Task: estimate the r²SCAN+U result for monoclinic Cu$_2$CoSiO$_5$ (C2/m, no. 12).
Answer: vibrational free energy (50 K) 74 meV/atom, vibrational free energy (100 K) 72 meV/atom, vibrational free energy (200 K) 64 meV/atom, vibrational free energy (298 K) 48 meV/atom, vibrational free energy (600 K) -35 meV/atom and vibrational free energy (1000 K) -199 meV/atom

Task: estimate the PBEsol + SOC result for Heusler Rh$_2$CuSn (Fm$\bar{3}$m, no. 225).
Answer: resistivity rise at 300 K 0.36 % per K, resistivity at 77 K 0.88 μΩ cm, resistivity of 8nm wire along best of three axes at 300 K 27 μΩ cm, current weighted mean free path at 300 K 32 nm, Drude lifetime at 300 K 39 fs and electronic thermal conductivity by Wiedemann Franz at 300 K 140 W/(m K)